Simulation summary

crystal  symmetry  method  result
CdCu2S4Si  I-42m, no. 121  PET-OMAD-S (machine-learned potential)  elastic stiffness coefficient c44 39.68 GPa; isotropic Poisson ratio (VRH) 0.342; speed of sound (longitudinal, polycrystalline) 5.235 km s⁻¹; transverse elastic wave velocity in the polycrystal 2.567 km s⁻¹; Debye temperature (elastic) 323.7 K
O8TaTi2Y  I-4m2, no. 119  MACE-MPA-0 (machine-learned potential)  elastic stiffness coefficient c44 8.69 GPa; isotropic Poisson ratio (VRH) 0.409; speed of sound (longitudinal, polycrystalline) 6.635 km s⁻¹; transverse elastic wave velocity in the polycrystal 2.607 km s⁻¹; Debye temperature (elastic) 376.6 K
tetrarooseveltite (AsBiO4)  -  PET-OMAD-S (machine-learned potential)  elastic stiffness coefficient c44 40.42 GPa; isotropic Poisson ratio (VRH) 0.350; speed of sound (longitudinal, polycrystalline) 5.024 km s⁻¹; transverse elastic wave velocity in the polycrystal 2.412 km s⁻¹; Debye temperature (elastic) 345.7 K
Ag2Cu3Ir  P-3m1, no. 164  MACE-MPA-0 (machine-learned potential)  elastic stiffness coefficient c44 34.74 GPa; isotropic Poisson ratio (VRH) 0.337; speed of sound (longitudinal, polycrystalline) 4.130 km s⁻¹; transverse elastic wave velocity in the polycrystal 2.048 km s⁻¹; Debye temperature (elastic) 280.4 K
ordered AuGa0.5Al0.5O2  P-6m2, no. 187  PET-OMAD-S+D3(BJ) (machine-learned potential)  elastic stiffness coefficient c44 36.75 GPa; isotropic Poisson ratio (VRH) 0.328; speed of sound (longitudinal, polycrystalline) 5.245 km s⁻¹; transverse elastic wave velocity in the polycrystal 2.654 km s⁻¹; Debye temperature (elastic) 395.2 K
In3O6Sc  R3, no. 146  SevenNet-0 (machine-learned potential)  elastic stiffness coefficient c44 56.32 GPa; isotropic Poisson ratio (VRH) 0.338; speed of sound (longitudinal, polycrystalline) 6.096 km s⁻¹; transverse elastic wave velocity in the polycrystal 3.015 km s⁻¹; Debye temperature (elastic) 428.8 K
Cd3Te7Zn4  R3m, no. 160  SevenNet-l3i5 (machine-learned potential)  elastic stiffness coefficient c44 13.46 GPa; isotropic Poisson ratio (VRH) 0.323; speed of sound (longitudinal, polycrystalline) 3.296 km s⁻¹; transverse elastic wave velocity in the polycrystal 1.686 km s⁻¹; Debye temperature (elastic) 176.3 K
Cs2CaCdP2  P-4m2  PET-OMAD-S (machine-learned potential)  elastic stiffness coefficient c44 11.29 GPa; isotropic Poisson ratio (VRH) 0.243; speed of sound (longitudinal, polycrystalline) 3.153 km s⁻¹; transverse elastic wave velocity in the polycrystal 1.836 km s⁻¹; Debye temperature (elastic) 194.5 K
CuMgNiZn  F-43m, no. 216  PBEsol  elastic stiffness coefficient c44 86.48 GPa; isotropic Poisson ratio (VRH) 0.359
F6Li2MoNa  R-3, no. 148  LC-ωPBE  elastic stiffness coefficient c44 22.84 GPa; largest atomic spin magnetic moment 2.031 μB; isotropic Poisson ratio (VRH) 0.298; speed of sound (longitudinal, polycrystalline) 5.081 km s⁻¹; transverse elastic wave velocity in the polycrystal 2.724 km s⁻¹; Debye temperature (elastic) 392.7 K
AsBeHSr  P3m1, no. 156  MACE-MPA-0 (machine-learned potential)  elastic stiffness coefficient c44 46.44 GPa; isotropic Poisson ratio (VRH) 0.222; speed of sound (longitudinal, polycrystalline) 5.435 km s⁻¹; transverse elastic wave velocity in the polycrystal 3.251 km s⁻¹; Debye temperature (elastic) 421.5 K
CuMgNiTi  F-43m, no. 216  PBEsol  elastic stiffness coefficient c44 71.03 GPa; direction-averaged Drude plasma frequency 4.325 eV; orientationally averaged ρλ figure of merit 9.316 10⁻¹⁶ Ω m²; isotropic Poisson ratio (VRH) 0.317; speed of sound (longitudinal, polycrystalline) 5.780 km s⁻¹; transverse elastic wave velocity in the polycrystal 2.994 km s⁻¹
Cd2B  P-3m1  PET-OMat-S (machine-learned potential)  elastic stiffness coefficient c44 10.43 GPa; isotropic Poisson ratio (VRH) 0.374; speed of sound (longitudinal, polycrystalline) 3.498 km s⁻¹; transverse elastic wave velocity in the polycrystal 1.568 km s⁻¹; Debye temperature (elastic) 206.0 K
CoMoSi  P-62m, no. 189  PBEsol  elastic stiffness coefficient c44 151.9 GPa; isotropic Poisson ratio (VRH) 0.296; speed of sound (longitudinal, polycrystalline) 7.172 km s⁻¹; transverse elastic wave velocity in the polycrystal 3.858 km s⁻¹; Debye temperature (elastic) 555.2 K
In4S7Sn  P-3m1, no. 164  rVV10  elastic stiffness coefficient c44 12.80 GPa; isotropic Poisson ratio (VRH) 0.315
Ba2AuCuAl6  R-3m  PET-OMat-S (machine-learned potential)  elastic stiffness coefficient c44 24.25 GPa; isotropic Poisson ratio (VRH) 0.335; speed of sound (longitudinal, polycrystalline) 4.099 km s⁻¹; transverse elastic wave velocity in the polycrystal 2.042 km s⁻¹; Debye temperature (elastic) 237.4 K
Al2CrZn  I-4m2, no. 119  PET-OMat-S (machine-learned potential)  elastic stiffness coefficient c44 101.0 GPa; isotropic Poisson ratio (VRH) 0.299; speed of sound (longitudinal, polycrystalline) 6.517 km s⁻¹; transverse elastic wave velocity in the polycrystal 3.487 km s⁻¹; Debye temperature (elastic) 483.1 K
MoTa3W2  P4/mmm, no. 123  EAM (force field)  elastic stiffness coefficient c44 112.2 GPa; isotropic Poisson ratio (VRH) 0.317; speed of sound (longitudinal, polycrystalline) 4.676 km s⁻¹; transverse elastic wave velocity in the polycrystal 2.421 km s⁻¹; Debye temperature (elastic) 315.3 K
AuNRhSr2  P4/mmm, no. 123  PET-OMat-S (machine-learned potential)  elastic stiffness coefficient c44 20.79 GPa; isotropic Poisson ratio (VRH) 0.283; speed of sound (longitudinal, polycrystalline) 3.912 km s⁻¹; transverse elastic wave velocity in the polycrystal 2.152 km s⁻¹; Debye temperature (elastic) 253.4 K
AlTaW2  P42/mmc, no. 131  EAM (force field)  elastic stiffness coefficient c44 77.30 GPa; isotropic Poisson ratio (VRH) 0.321; speed of sound (longitudinal, polycrystalline) 5.139 km s⁻¹; transverse elastic wave velocity in the polycrystal 2.638 km s⁻¹; Debye temperature (elastic) 340.2 K
GeInTe3  R-3, no. 148  rVV10  elastic stiffness coefficient c44 7.61 GPa; isotropic Poisson ratio (VRH) 0.299
AgLi2PSe4  I-42m, no. 121  SevenNet-0 (machine-learned potential)  elastic stiffness coefficient c44 7.55 GPa; maximum zone-centre vibrational frequency of the computational cell 335.8 cm-1; isotropic Poisson ratio (VRH) 0.382; speed of sound (longitudinal, polycrystalline) 2.954 km s⁻¹; transverse elastic wave velocity in the polycrystal 1.290 km s⁻¹; Debye temperature (elastic) 149.8 K
InGeO3  P-31m  PET-MAD-S 1.6+D3(BJ) (machine-learned potential)  elastic stiffness coefficient c44 27.93 GPa; isotropic Poisson ratio (VRH) 0.323; speed of sound (longitudinal, polycrystalline) 5.562 km s⁻¹; transverse elastic wave velocity in the polycrystal 2.845 km s⁻¹; Debye temperature (elastic) 389.5 K
Ti2ZnAl3  P63/mmc  PET-OMAD-S (machine-learned potential)  elastic stiffness coefficient c44 70.47 GPa; isotropic Poisson ratio (VRH) 0.215; speed of sound (longitudinal, polycrystalline) 7.030 km s⁻¹; transverse elastic wave velocity in the polycrystal 4.237 km s⁻¹; Debye temperature (elastic) 561.9 K